Simulation summary

1. (10-10) AlNiYb surface (P-62m, no. 189), 17.1 Å film: DFT (PBEsol) work function 2.95 eV
2. AsNb2P (C2, no. 5), neutral Nb vacancy defect (site 2 of 4), 36-atom cell, from the pure elements: BEEF-vdW (remark: doubtful: it includes the strain energy of another functional's geometry) formation energy 3.99 eV
3. (110) CoFe2Ni4 surface (I4/mmm, no. 139), 8.7 Å film: BEEF-vdW work function 4.80 eV
4. AlIn3N4 (Amm2, no. 38): DFT (r2SCAN) calculated band gap 0.74 eV